Compound	Case	Method	Remark	Log10 of the uptake rate on Ru(0001) over that on hydroxylated SiC (150 °C)	Log10 of the uptake rate on Ru(0001) over that on hydroxylated SiC (250 °C)	Log10 of the uptake rate on Ru(0001) over that on hydroxylated SiC (350 °C)
bare Ru(0001) versus 4H-SiC(0001), with one OH on each top Si atom	initial uptake of bis(ethylcyclopentadienyl)ruthenium after the inhibitor aniline (100 Pa; a layer with a one-molecule gap in each cell wherever it stays), precursor at 10 Pa	transition-state theory on rev-vdW-DF2//r2SCAN+rVV10 (no better than guessing on published processes)	this method missed its lab check on sticking probabilities; first steps on ideal surfaces, not a film's selectivity; this approach missed its lab check on selectivity; uptake on Ru(0001) may be too high; uptake on hydroxylated SiC may be too high	32.0	27.0	23.7